formula, symmetry, case, method, remark, result
HgNSe₃, C2/m, -, LDA, -, DOS within ~0.2 eV of E_F 0.381 states/eV per atom
PtCoB2, I-4m2, -, PBE, -, DOS within ~0.2 eV of E_F 0.281 states/eV per atom
Ru7Rh3, P-6m2, -, PBEsol, -, DOS within ~0.2 eV of E_F 0.980 states/eV per atom
TaWCo₆, P4/mmm, -, rSCAN, -, DOS within ~0.2 eV of E_F 0.841 states/eV per atom
ScVCd, I4mm, -, PBE, -, DOS within ~0.2 eV of E_F 0.769 states/eV per atom; Fermi-surface average of v_F 2.534 10⁵ m/s
HfZrTaN₃, P3m1, -, AM05, -, DOS within ~0.2 eV of E_F 0.345 states/eV per atom
Mg3AsBi, Cmme, at 1 GPa, r2SCAN+D3(BJ), -, DOS within ~0.2 eV of E_F 0.234 states/eV per atom
Ta₃Ge, Pm3̄m, -, PBEsol, -, DOS within ~0.2 eV of E_F 0.890 states/eV per atom
BaZrS₂, R3̄m, "+2.25% [11̄00] uniaxial strain, lateral dimensions fixed", PBE, -, DOS within ~0.2 eV of E_F 0.524 states/eV per atom; Fermi-surface average of v_F 3.663 10⁵ m/s; E(ε) − E(0) 3.808 meV per atom; uniaxial tensile stress (negative in compression) 2.465 GPa
TiMo₆Al, Pm3̄, -3% [111] uniaxial strain, PBE, -, DOS within ~0.2 eV of E_F 0.691 states/eV per atom; E(ε) − E(0) 9.096 meV per atom; uniaxial tensile stress (negative in compression) -6.111 GPa
hexagonal VB₂, -, -0.8% [11̄00] uniaxial strain, PBEsol, -, DOS within ~0.2 eV of E_F 0.392 states/eV per atom; Fermi-surface average of v_F 5.048 10⁵ m/s; E(ε) − E(0) 0.991 meV per atom; uniaxial tensile stress (negative in compression) -5.295 GPa
VFeCoGe, F4̄3m, -, LDA, -, DOS within ~0.2 eV of E_F 0.632 states/eV per atom; Fermi-surface average of v_F 1.753 10⁵ m/s; DOS spin polarization near E_F 73.35 %; maximum atom-resolved spin moment 0.995 μ_B
MoRe₆Co, P6̄m2, ε_biax = +3% in the (112̄0) plane, PBE, "doubtful: the average over energy may be far from the value at the Fermi level itself, and can even change the other way", DOS within ~0.2 eV of E_F 0.931 states/eV per atom
ordered TiS₁.₅Se₀.₅, P3m1, lattice fixed to that of Mo₂S₃Se, r2SCAN+rVV10, -, DOS within ~0.2 eV of E_F 0.275 states/eV per atom
Pt₃Ni₃GeSi₂, P6̄, -, PBE, -, DOS within ~0.2 eV of E_F 0.259 states/eV per atom
Au₃In₂Sn, C2/m, -, PBEsol, -, DOS within ~0.2 eV of E_F 0.286 states/eV per atom
CoAs₂, Pnnm, -, PBE, -, DOS within ~0.2 eV of E_F 0.339 states/eV per atom
ordered InP₀.₇₅As₀.₂₅, R3̄m, "-2.4% biaxial strain in (101̄0), no Poisson relaxation", PBEsol, -, DOS within ~0.2 eV of E_F 0.464 states/eV per atom; E(ε) − E(0) 14.94 meV per atom; average in-plane stress (σ_xx + σ_yy)/2 (tensile > 0) -5.111 GPa
HfTaSiO₆, Imm2, lattice fixed to that of HfTaTiO₆, PBEsol, -, DOS within ~0.2 eV of E_F 0.100 states/eV per atom
CoNi₂Si₆, P3̄m1, -, SCAN, -, DOS within ~0.2 eV of E_F 0.167 states/eV per atom
TiNiGeSi, Pm, ε_biax = +1.6% in the (001) plane, PBE, -, DOS within ~0.2 eV of E_F 0.616 states/eV per atom; E(ε) − E(0) 3.686 meV per atom; average in-plane stress (σ_xx + σ_yy)/2 (tensile > 0) 2.527 GPa
CoAg, P6̄m2, -3% [112̄0] uniaxial strain, PW91, -, DOS within ~0.2 eV of E_F 0.979 states/eV per atom; Fermi-surface average of v_F 3.428 10⁵ m/s; DOS spin polarization near E_F -69.76 %; maximum atom-resolved spin moment 1.827 μ_B
Cd3Cu3P4, P-42m, at 8 GPa, LDA, doubtful, DOS within ~0.2 eV of E_F 0.434 states/eV per atom
TiNi, Pm-3m, on the lattice of TiPt, PBE, -, DOS within ~0.2 eV of E_F 1.674 states/eV per atom; Fermi-surface average of v_F 2.870 10⁵ m/s; maximum atom-resolved spin moment 0.000 μ_B